Computed values

NbNaCs2OF5 (I4mm) by r²SCAN (remark: doubtful: two programs disagree under PBEsol) => lattice constant c 8.742 Å
Fe4ZrHf3 (P4/mmm), (110) slab, slab thickness = 6.6 Å by r²SCAN (remark: doubtful) => density of states within about 0.2 eV of the Fermi level 1.006 states/eV per atom